Simulation summary

formula; symmetry; method; remark; energy of mixing from Zr2CrPt and Zr2CrIr in the P4/mmm structure [meV/atom]
Zr6Cr3Ir2Pt; Cmmm; BLYP; doubtful: it includes the strain energy of another functional's geometry; -0.894